Simulation summary

[r²SCAN+rVV10] RbAu2Br7 (C2): volume = 36 Å³ per atom